Calculated properties

## pristine monoclinic ZrO2(001), surface Zr atom (bonded to 6 O, and to Cl of the adsorbate; 1.1 Å below the adsorbate-free surface's top heavy atom) beside reacted SiMe3Cl (split into C3H9Si (on O) and Cl (on Zr)), adsorbate coverage of 0.93 per nm²
PBEsol ΔSCF on r2SCAN+rVV10 geometries results
remark: its lab check passed, but had no case like this; the surface is metastable, as it has a lower form; its calibration, in a metal, may not carry over; other products may be lower; less sure for a transition metal in a compound
Zr 3d5/2 core ionization energy (relative to the vacuum level of the surface with no adsorbate, calibrated using one experimental peak): 186.78 eV